{"compound": "Co3Cu3Al8", "space_group": "P-1", "method": "DFT-PBEsol", "remark": "doubtful: it relaxed to a cell whose proportions differ from the given one's by over 8%", "density of states within about 0.4 eV of the Fermi energy [states/eV per atom]": 0.378}
{"compound": "trigonal PtZrHfTe6", "space_group": "P3m1, trigonal", "system": "V_Te^× (site 2 of 6), periodic cell with 36 atoms", "method": "rVV10", "remark": "doubtful: the average over energy may be far from the value at the Fermi level itself, and can even change the other way", "density of states within about 0.4 eV of the Fermi energy [states/eV per atom]": 0.402}
{"compound": "MgSiO3 post-perovskite", "space_group": "Cmcm", "system": "(110) surface, 7.7 Å film", "method": "PBEsol+D3(BJ)", "remark": "doubtful: it includes the strain energy of another functional's geometry", "E_surf [J m⁻²]": 2.69}
{"compound": "calcite-type titanium(III) borate", "system": "N_i^×, periodic cell with 40 atoms", "method": "DFT-PBEsol", "density of states within about 0.4 eV of the Fermi energy [states/eV per atom]": 0.412, "spin polarization near EF [%]": 83.51, "M_tot per cell [μB]": 5, "maximum spin magnetic moment on a single atom [μB]": 0.688}
{"compound": "InGaAl3P5", "space_group": "Imm2", "method": "DFT-PBEsol", "average volume per atom [A^3/atom]": 21.3}
{"compound": "monoclinic Pt2NiCo8", "space_group": "Cm, monoclinic", "method": "PET-OMat-S (machine-learned potential)", "shear modulus (VRH average) [GPa]": 89.34, "Young's modulus E in the Hill approximation [GPa]": 218.3, "highest zone-center phonon frequency of the computed cell [cm⁻¹]": 244.0, "Co8Ni3–Co8Pt3 mixing energy (C2/m endmembers as reference) [meV/atom]": 1.331, "νH": 0.222, "longitudinal wave speed cL in a polycrystal [km/s]": 4.607}
{"compound": "cubic PdNa2H6", "space_group": "Fm-3m, cubic", "system": "(111) facet, 4.2 Å thin film", "method": "r2SCAN+rVV10", "ionization potential (IP) [eV]": 5.87}
{"compound": "tetragonal EuC2 (europium dicarbide)", "space_group": "I4/mmm, tetragonal", "system": "(100) facet, 9.5 Å thin film", "method": "DFT-r2SCAN", "work function Φ [eV]": 3.24}